Simulation summary

cubic NiAl7 (Fm-3m), copper on the nickel site, substituted fraction x = 1/4; r²SCAN-L; density of states N(E) averaged over approximately E_F ± 0.4 eV: 0.394 states/eV per atom
cubic Sc3SiC (Pm-3m), nickel on the silicon site, substituted fraction x = 1/7; PBEsol; density of states N(E) averaged over approximately E_F ± 0.4 eV: 0.445 states/eV per atom